First-principles data

EV93 run on Be4Si3CN8 (C2), [001] axis strained by -3.6%, remaining dimensions unchanged finished: mean electronic relative permittivity = 4.416, long-wavelength refractive index (mean over directions) = 2.101
PET-OMat-S (machine-learned potential) run on SrAgLiGe2 (I-4m2), on the lattice of SrAgCuGe2 finished: lowest optical phonon at the zone centre (negative if imaginary) = 74.86 cm⁻¹
HSE06 run on CaZnAuAl (Cmc21) finished: density of states within about 0.2 eV of the Fermi level = 0.403 states/eV per atom
SCAN+rVV10 run on Hf2GaN (P6_3/mmc) (remark: doubtful: it includes the strain energy of another functional's geometry) finished: energy of formation = -1.28 eV/atom
PET-MAD-S 1.6 (machine-learned potential) run on Cs2LiInF6 (P-3m1) finished: energy of formation = -3.01 eV/atom
PBEsol run on Cd5S2Te3 (I-4m2) finished: hole mass (harmonic mean over directions) = 0.159 m_e, shear modulus (Hill average) = 14.88 GPa, Young's modulus (Hill average) = 40.46 GPa, elastic constant C11 = 74.81 GPa, elastic constant C12 = 30.54 GPa
r2SCAN run on Mg4Si3GeN8 (P1), +2.4% uniaxial strain along [010], other dimensions held (remark: without LO-TO splitting) finished: top optical phonon = 924 cm-1
PBEsol run on ordered Rb0.5Li0.5Cl (P4/nmm), +0.8% uniaxial deformation along [001] (remark: without LO-TO splitting) finished: top optical phonon = 390 cm-1